When Co_Hf in m-hafnia (spin state with total moment 3 μB for defect charge +2 and 2 μB for defect charge +1, metastable form of the defect at charge +2) is calculated with HSE06 (remark: the same atoms are lower as another defect; the spin is unsure), the mass-weighted displacement ΔQ between the charge states (+2/+1) is 3.20 amu^½ Å and the largest displacement of an atom between the charge states (+2/+1) is 0.15 Å. We ran DD-r²SCAN on Cr_Al in corundum (aluminum oxide) (total magnetic moment 1 μB for q = +2 and 2 μB for q = +1) and found that its mass-weighted displacement ΔQ between the charge states (+2/+1) is 1.41 amu^½ Å and its largest displacement of an atom between the charge states (+2/+1) is 0.17 Å. When S_O in IGZO in P2/m (with an ordered cation distribution, O site with local environment 1 Ga + 3 In, mean neighbour distance 2.15 Å, net spin moment 1 μB when the charge is +5 and 0 μB when it is +4, in a metastable geometry when it is +4) is calculated with HISS (remark: it has rearranged away from the named sites; one charge is never the lowest (negative U); an unsure charge correction), the mass-weighted displacement ΔQ between the charge states (+5/+4) is 3.04 amu^½ Å and the largest displacement of an atom between the charge states (+5/+4) is 0.38 Å. When Si_i in zinc-blende Si0.5Ge0.5 (ordered alloy, total magnetic moment 0 μB for q = +2 and 1 μB for q = +1) is calculated with HSE06 (remark: it has rearranged away from the named sites; one charge is never the lowest (negative U)), the mass-weighted displacement ΔQ between the charge states (+2/+1) is 7.53 amu^½ Å and the largest displacement of an atom between the charge states (+2/+1) is 0.72 Å. We ran HSE06 on Se_O in alpha-quartz silicon dioxide (spin state with total moment 1 μB for defect charge -1 and 0 μB for defect charge -2, metastable form of the defect at charge -2) (remark: one charge is never the lowest (negative U); it has rearranged away from the named sites) and found that its mass-weighted displacement ΔQ between the charge states (-1/-2) is 17.16 amu^½ Å and its largest displacement of an atom between the charge states (-1/-2) is 1.51 Å. We ran DD-r²SCAN on Ag on Ga's site in wurtzite GaN in P63mc (net spin 2 μB at charge 0 and 1 μB at charge -1) and found that its mass-weighted displacement ΔQ between the charge states (0/-1) is 1.36 amu^½ Å and its largest displacement of an atom between the charge states (0/-1) is 0.07 Å. When the (Sb_Si–Cl_i) defect complex in silicon (spin state with total moment 1 μB for defect charge +1 and 0 μB for defect charge 0, metastable form of the defect at charge 0) is calculated with r2SCAN (remark: one charge is never the lowest (negative U); the pair isn't bound at some charges), the mass-weighted displacement ΔQ between the charge states (+1/0) is 7.05 amu^½ Å and the largest displacement of an atom between the charge states (+1/0) is 0.94 Å. When Al on Si's site in Si2N2O in Cmc21 (net spin 2 μB at charge +1 and 1 μB at charge 0) is calculated with HSE06, the mass-weighted displacement ΔQ between the charge states (+1/0) is 1.26 amu^½ Å and the largest displacement of an atom between the charge states (+1/0) is 0.12 Å. When interstitial H near SiO2 on the (0001) and (000-1) faces of 4H-SiC (4.1 Å into the amorphous SiO2 from interface 2, the C face, (000-1), of 4H-SiC against SiO2, bonded to 1 O at charge +1, bonded to 1 Si at charge -1) is calculated with HSE06 (remark: one site in one model; this method missed its lab check; includes rebonding), the mass-weighted displacement ΔQ between the charge states (+1/-1) is 6.0 amu^½ Å. When Be_C in 4H-silicon carbide (cubic-like C lattice site (k), N↑ − N↓ = 2 at charge +2 and 3 at charge +1 (moments in μB), local-minimum but not lowest-energy structure at charge +2) is calculated with DD-r²SCAN (remark: it has rearranged away from the named sites; one charge is never the lowest (negative U)), the mass-weighted displacement ΔQ between the charge states (+2/+1) is 6.01 amu^½ Å and the largest displacement of an atom between the charge states (+2/+1) is 1.81 Å. When near-interfacial oxygen vacancy in the Al2O3/Al0.25Ga0.75N(0001) system (2.9 Å into amorphous Al2O3 from interface 2 (N face, (000-1), of Al0.25Ga0.75N), site bonded to 3 Al) is calculated with HSE06 (remark: one site in one model; includes a wider rearrangement of the stack; a lower structure may be missing; this method missed its lab check; includes rebonding), the mass-weighted displacement ΔQ between the charge states (+2/0) is 17.5 amu^½ Å. When Mo_C in diamond (carbon) (total magnetic moment 1 μB for q = +1 and 2 μB for q = 0) is calculated with r2SCAN, the mass-weighted displacement ΔQ between the charge states (+1/0) is 0.44 amu^½ Å and the largest displacement of an atom between the charge states (+1/0) is 0.04 Å. We ran HISS on the (H_i–O_i) defect complex in beta-silicon nitride (total magnetic moment 0 μB for q = +1 and 1 μB for q = 0) (remark: one charge is never the lowest (negative U)) and found that its mass-weighted displacement ΔQ between the charge states (+1/0) is 2.60 amu^½ Å and its largest displacement of an atom between the charge states (+1/0) is 0.45 Å. When Si on P's site in zinc-blende InP in F-43m (net spin 1 μB at charge 0 and 0 μB at charge -1) is calculated with r2SCAN (remark: depends on the cell's size), the mass-weighted displacement ΔQ between the charge states (0/-1) is 1.08 amu^½ Å and the largest displacement of an atom between the charge states (0/-1) is 0.04 Å. We ran HSE06 on the (C_Ge–H_i) defect complex in germanium (spin state with total moment 1 μB for defect charge 0 and 0 μB for defect charge -1, metastable form of the defect at charge 0) (remark: it has rearranged away from the named sites) and found that its mass-weighted displacement ΔQ between the charge states (0/-1) is 3.82 amu^½ Å and its largest displacement of an atom between the charge states (0/-1) is 0.35 Å. We ran HSE06 on Va_Hf in hafnium orthosilicate in I41/amd (total magnetic moment 0 μB for q = 0 and 1 μB for q = -1) (remark: one charge is never the lowest (negative U)) and found that its mass-weighted displacement ΔQ between the charge states (0/-1) is 6.13 amu^½ Å and its largest displacement of an atom between the charge states (0/-1) is 0.87 Å.